Computed values

At the r2SCAN level, CoN (F-43m) (remark: without LO-TO splitting) shows a highest-frequency Γ mode without LO–TO splitting of 633 1/cm.
At the r2SCAN level, orthorhombic Bi2CuIrO8 (Cmmm, orthorhombic) (remark: without LO-TO splitting) shows a highest-frequency Γ mode without LO–TO splitting of 659 1/cm.
At the r2SCAN level, cubic As7Re3 (Im-3m, cubic) (remark: without LO-TO splitting) shows a highest-frequency Γ mode without LO–TO splitting of 273 1/cm.
According to r2SCAN, cubic F5Nb2 (Im-3m, cubic) (remark: without LO-TO splitting) has a highest-frequency Γ mode without LO–TO splitting of 589 1/cm.
According to r2SCAN+rVV10, monoclinic S4SeTe2Y4 (C2/m, monoclinic) (remark: without LO-TO splitting) has a highest-frequency Γ mode without LO–TO splitting of 324 1/cm.
According to r2SCAN, monoclinic AsFeNi (Pm, monoclinic) (remark: has imaginary modes; without LO-TO splitting) has a highest-frequency Γ mode without LO–TO splitting of 291 1/cm.
At the r2SCAN level, orthorhombic In3O7V (Cmcm, orthorhombic) (remark: has imaginary modes; without LO-TO splitting) shows a highest-frequency Γ mode without LO–TO splitting of 1025 1/cm.
At the r2SCAN level, K3YbV2O8 (P-3m1) (remark: without LO-TO splitting) shows a highest-frequency Γ mode without LO–TO splitting of 965 1/cm.
At the r2SCAN level, monoclinic As3Be2PSn2 (C2, monoclinic) (remark: without LO-TO splitting) shows a highest-frequency Γ mode without LO–TO splitting of 542 1/cm.
At the r2SCAN+rVV10 level, beta-tin(II) selenide (remark: has imaginary modes; without LO-TO splitting) shows a highest-frequency Γ mode without LO–TO splitting of 171 1/cm.
According to r2SCAN, RbK2GdV2O8 (P-3m1) (remark: has imaginary modes; without LO-TO splitting) has a highest-frequency Γ mode without LO–TO splitting of 957 1/cm.
At the r2SCAN+rVV10 level, rhombohedral In4MgSe8Sn (R3m, rhombohedral) (remark: without LO-TO splitting) shows a highest-frequency Γ mode without LO–TO splitting of 262 1/cm.